Computed values

Calculations on atomic F adsorbed on Ru/Si-terminated CsCl-type RuSi(110) precovered with 14.4 Si per nm² (0.97 nm² cell) with rev-vdW-DF2 (remark: the surface itself rearranges) yield a closest F(ads)–Si(surf) contact of 1.63 Å.